[DFT-PBEsol] CaAu₆Si₂ in P4/mmm, Si_Au[0] defect (8-fold site), pure-element reservoirs, 36-atom supercell: defect formation energy = 0.5 eV
[DFT-r2SCAN] Y₅S₇ in C2/m, Va_S[0] defect (site 4 of 4), 36-atom host supercell, S-rich regime: defect formation energy = 4.9 eV
[DFT-r2SCAN] Ge₈S₃Te₅ in Cm, Va_Te[0] defect (site 3 of 3), pure-element reservoirs, 32-atom supercell (remark: doubtful: it includes the strain energy of another functional's geometry): defect formation energy = 1.8 eV
[MACE-MPA-0 (machine-learned potential)] strontium gallate in Ama2, Va_O[0] defect (site 1 of 3), pure-element reservoirs, 42-atom supercell: defect formation energy = 4.2 eV
[r²SCAN+rVV10] Sr₂Zn₃Ga₄Si in P4̄m2, Va_Ga[0] defect (site 3 of 3), pure-element reservoirs, 30-atom supercell: defect formation energy = 1.2 eV
[DFT-HSE06] CrSb3S8 in R-3m, neutral Cr-on-Sb antisite, 24-atom cell, from the pure elements (remark: doubtful: it includes the strain energy of another functional's geometry): defect formation energy = -2.3 eV
[DFT-PBEsol] Sr₂Pd₄Sn₃As in P4̄m2, Sn_Pd[0] defect (site 2 of 3), pure-element reservoirs, 30-atom supercell: defect formation energy = 0.7 eV
[MACE-MPA-0 (machine-learned potential)] barium bismuthate in R3, Va_O[0] defect (site 2 of 2), pure-element reservoirs, 30-atom supercell: defect formation energy = 1.2 eV
[DFT-PBEsol] BaAlSiF in P4/nmm, Va_Ba[0] defect, pure-element reservoirs, 32-atom supercell (remark: doubtful): defect formation energy = 4.7 eV
[MS-B86bl] Cs₂Lu₂Bi₂S in I4/mmm, Va_Lu[0] defect, pure-element reservoirs, 35-atom supercell (remark: doubtful: it includes the strain energy of another functional's geometry): defect formation energy = 2.6 eV
[PET-MAD-S 1.6 (machine-learned potential)] Ba₅Al₅Si in P6̄m2, Va_Ba[0] defect (16-fold site), pure-element reservoirs, 44-atom supercell: defect formation energy = 1.5 eV
[DFT (LDA)] GaSi3C3N in Pm, neutral C vacancy (site 3 of 3), 32-atom cell, from the pure elements (remark: doubtful: it includes the strain energy of another functional's geometry): defect formation energy = 4.8 eV